MgYPt2 in P4/mmm, (110) surface, 9.8 Å film
functional: TM
computed band gap: 0.00 eV

L21 NbRu2Al, vanadium at the niobium position, sublattice concentration 1/8
functional: MACE-MPA-0 (machine-learned potential)
substitution energy: 0.11 eV